First-principles data

Q: What does PBEsol on HSE06 geometries give for C on O's site in hexagonal La2O3 (space group P-3m1) (charge 0, spin 1, on the O site with 6 La at a mean 2.73 Å, about C2h symmetry, nucleus: La with 6 O at 2.34 to 2.74 Å and 1 C at 2.80 Å, 2.8 Å from the atom with the most spin, mean of 2 alike) (remark: the isotropic part lacks core polarization)?
A: The isotropic hyperfine constant a_iso of ¹³⁹La is 8.78 MHz and the b(¹³⁹La) (A∥ = a_iso + 2b) is 8.29 MHz.

Task: estimate the PBEsol on HSE06 geometries result for a La_Hf-Cu_i pair in monoclinic HfO2 (space group P21/c, No. 14) (charge +1, spin 1/2, about C1 symmetry, nucleus: La with 7 O at 2.23 to 2.46 Å, part of the defect, 3.07 Å from the atom with the most spin) (remark: hardly checked against measurements for such a metal; the isotropic part lacks core polarization).
Answer: isotropic hyperfine constant a_iso of ¹³⁹La -5.21 MHz and b(¹³⁹La) (A∥ = a_iso + 2b) 0.93 MHz

Task: estimate the HSE06 result for a La_Al-Mg_Al pair in sapphire (Al2O3) (charge 0, spin 1/2, about C1 symmetry, nucleus: La with 10 O at 2.14 to 3.01 Å, part of the defect, 4.1 Å from the atom with the most spin) (remark: the isotropic part lacks core polarization).
Answer: isotropic hyperfine constant a_iso of ¹³⁹La 62.6 MHz and b(¹³⁹La) (A∥ = a_iso + 2b) 54.9 MHz

Task: estimate the r2SCAN on HSE06 geometries result for a La_Zr-Ta_Hf pair in ordered Hf0.5Zr0.5O2 (space group Pc, No. 7) (polar orthorhombic phase, Hf and Zr in alternate (001) planes, charge -1, spin 1/2, about C1 symmetry, nucleus: La with 8 O at 2.25 to 2.93 Å, part of the defect, 3.74 Å from the atom with the most spin) (remark: hardly checked against measurements for such a metal; the isotropic part lacks core polarization).
Answer: isotropic hyperfine constant a_iso of ¹³⁹La -0.59 MHz and b(¹³⁹La) (A∥ = a_iso + 2b) 0.48 MHz